Computed values

aqueous half-reaction [IrCl2(H2O)4]²⁺ + e⁻ ⇌ [IrCl2(H2O)4]⁺ by ωB97M-V/SMD//B3LYP-D4 with no outer waters and a literature proton hydration energy (remark: this method missed its lab check; the method's mean absolute error on like measurements is 0.49 V) -> standard reduction potential vs SHE 2.47 V